Computed values

With PBEsol on HSE06 geometries, we obtain for Ni on B's site in BN (F-43m) (charge -1, spin 1, about Cs symmetry) a net spin magnetization summed over all B sites of 0.08 electrons, a net spin magnetization summed over all N sites of 0.66 electrons and a net spin magnetization summed over all Ni sites of 1.26 electrons.